DFT results

Task: estimate the DFT-r2SCAN result for a Ga atom (bonded to 4 O; 2.84 Å from the defect) at an O vacancy with one H 4.3 Å away (charge -1; as H on metal; the missing O was bonded to 2 In and 2 Zn; the metals nearest to the vacant site are In at 1.7 Å, Zn at 1.9 Å, Zn at 2.0 Å, Zn at 2.6 Å and Zn at 3.3 Å) in amorphous indium gallium zinc oxide with an atomic ratio of In:Ga:Zn = 1:1:2 (remark: not checked against measurements; a learned potential made the glass; it may ionize in a larger cell; metals trap two of the electrons, and in HSE06 such forms are almost never as stable as charge +1; includes a lasting rearrangement of the glass; without the cell's charged background, about 0.2 eV higher per unit of positive charge; with the core hole its sign may differ).
Answer: initial-state Ga 1s binding-energy shift (relative to its element's mean in the defect-free film) 0.14 eV and initial-state Ga 1s binding-energy shift (relative to the same atom without the defect) 0.03 eV

Task: estimate the DFT-r2SCAN result for a Ga atom (bonded to 4 O; 2.88 Å from the defect) at interstitial H (charge -1; as H on metal; nearest metals Ga at 1.6 Å, In at 1.9 Å, Ga at 2.9 Å, Ga at 3.3 Å and In at 3.6 Å) in a-InGaO (In:Ga = 1:2) (remark: not checked against measurements; a learned potential made the glass; usually not the lowest form at this charge; without the cell's charged background, about 0.2 eV higher per unit of positive charge; with the core hole its sign may differ).
Answer: initial-state Ga 1s binding-energy shift (relative to its element's mean in the defect-free film) -0.21 eV and initial-state Ga 1s binding-energy shift (relative to the same atom without the defect) 0.06 eV

Q: What does DFT-r2SCAN give for a Ga atom (bonded to 5 O; 3.70 Å from the defect) at interstitial H (charge -1; as a hydroxyl; nearest metals Zn at 2.2 Å, Ga at 2.2 Å, In at 2.7 Å, Zn at 2.8 Å and Ga at 3.1 Å) in amorphous indium gallium zinc oxide with an atomic ratio of In:Ga:Zn = 1:2:1 (remark: not checked against measurements; a learned potential made the glass; metals trap two of the electrons, and in HSE06 such forms are almost never as stable as charge +1; without the cell's charged background, about 0.2 eV higher per unit of positive charge; with the core hole its sign may differ)?
A: The initial-state Ga 1s binding-energy shift (relative to its element's mean in the defect-free film) is -0.31 eV and the initial-state Ga 1s binding-energy shift (relative to the same atom without the defect) is 0.04 eV.

Q: What does DFT-r2SCAN give for a Ga atom (bonded to 4 O; 3.40 Å from the defect) at an O vacancy (charge +2; the missing O was bonded to 2 In and 1 Ga; nearest metals In at 2.1 Å, In at 2.4 Å, Ga at 2.8 Å, Ga at 3.1 Å and Zn at 3.3 Å) in amorphous indium gallium zinc oxide with an atomic ratio of In:Ga:Zn = 2:3:1 (remark: not checked against measurements; a learned potential made the glass; includes a lasting rearrangement of the glass; without the cell's charged background, about 0.2 eV higher per unit of positive charge; with the core hole its sign may differ)?
A: The initial-state Ga 1s binding-energy shift (relative to its element's mean in the defect-free film) is 0.02 eV and the initial-state Ga 1s binding-energy shift (relative to the same atom without the defect) is -0.16 eV.